First-principles data

Ti2In (space group No. 139) by r2SCAN -> net magnetization 0.0 μ_B/atom